Simulation summary

1. the 180° domain wall on (11-20) in wurtzite AlP, the armchair inversion boundary, at -3% biaxial strain across the polar axis: r2SCAN+rVV10 (remark: this method missed its lab check) expansion across the wall 7 pm